Simulation summary

Ta3Nb2CrC6 (space group P3m1), -1.5% axial strain in the [1-100] direction by optB86b-vdW -> magnetic moment 0.13 μB per atom
Fe6In2SnPb3 (space group Imm2), at 9 GPa by HSE12 (remark: not the ground state) -> magnetic moment 1.34 μB per atom
Ir2CoPdSi2 (space group P3m1), -3% (0001) biaxial strain, out-of-plane dimension fixed by hybrid DFT (HSE06) -> magnetic moment 0.32 μB per atom
CsNpCuS3 (space group Cmcm), +3% axial strain in the [010] direction by hybrid DFT (HSE06) -> magnetic moment 0.50 μB per atom
YHf2Co3 (space group P4/mmm) by DFT-PBEsol (remark: doubtful) -> magnetic moment 0.26 μB per atom
RuFeCoGa (space group F-43m) by DFT (r2SCAN) -> magnetic moment 1.19 μB per atom
Rb2CoF6 (space group Fm-3m), -3.6% axial strain in the [001] direction by AM05 -> magnetic moment 0.11 μB per atom
Ni3Co4Al (space group P4/mmm) by rev-vdW-DF2+SOC -> magnetic moment 0.93 μB per atom
V3Cr2C2N3 (space group R3m) by LDA (VWN) -> magnetic moment 0.39 μB per atom
Ru2FeNiAl4 (space group P4mm) by HSEsol -> magnetic moment 0.32 μB per atom
PuAsTe (space group P4/nmm) by DFT (LDA) -> magnetic moment 1.58 μB per atom
Hf2Fe2Ir4CoNi3Ga4 (space group Fmm2) by BLYP -> magnetic moment 0.37 μB per atom
NiPbF6 (space group R-3) by LDA+U -> magnetic moment 0.25 μB per atom
MnAl2TiO6 (space group R3) by LC-ωPBE (remark: not the ground state) -> magnetic moment 0.50 μB per atom
BiTl2FeO6 (space group P1), spins 120° spiral by DFT-PBEsol -> magnetic moment 0.00 μB per atom
Mn2Pt3Ni3 (space group Cm) by DFT (r2SCAN) (remark: not the ground state) -> magnetic moment 1.33 μB per atom